r2SCAN run on ScReC₂ (R3m, no. 160) finished: total magnetic moment per atom = 0.00 Bohr magnetons per atom
r²SCAN+rVV10 run on RaPdI4 (P21/c) finished: total magnetic moment per atom = 0.00 Bohr magnetons per atom
r2SCAN run on quadruple perovskite NaCu₃V₄O₁₂ finished: total magnetic moment per atom = 0.00 Bohr magnetons per atom
r2SCAN run on HfMnFe₄ (F4̄3m, no. 216) finished: total magnetic moment per atom = 1.92 Bohr magnetons per atom
PBE run on Ni₂PSe (P6̄m2, no. 187) finished: total magnetic moment per atom = 0.00 Bohr magnetons per atom
r²SCAN+U+rVV10 run on brucite-type Fe(OH)₂ finished: total magnetic moment per atom = 0.00 Bohr magnetons per atom
r²SCAN+rVV10 run on Ruddlesden-Popper Sr₂CoO₄ (remark: the magnetic order is undecided) finished: total magnetic moment per atom = 0.29 Bohr magnetons per atom
r²SCAN+rVV10 run on TlF (I4/m, no. 87) finished: total magnetic moment per atom = 0.00 Bohr magnetons per atom
PBEsol run on TlCu₂VO₄ (P4̄2₁c, no. 114) finished: total magnetic moment per atom = 0.00 Bohr magnetons per atom
optB86b-vdW run on SrHSeBr (C2/m, no. 12) finished: total magnetic moment per atom = 0.00 Bohr magnetons per atom
r2SCAN run on Y₃GaI₃ (P3̄1m, no. 162) finished: total magnetic moment per atom = 0.00 Bohr magnetons per atom
r²SCAN+rVV10 run on Rb₅OI₂Br (P4mm, no. 99) finished: total magnetic moment per atom = 0.00 Bohr magnetons per atom